Simulation summary

We ran DFT-PBEsol on TiN(001)/m-HfO2(010)/TiN(001) stack with 3.7 excess O nm⁻² and an interstitial O (1.7 Å from the outermost atomic plane of the electrode at interface 1, 9.4×10¹³ cm⁻²) (remark: one site in one model) and found that its Bader electron transfer from the defect to the electrode is -0.96 and its Q_Bader(O) is -1.14 e.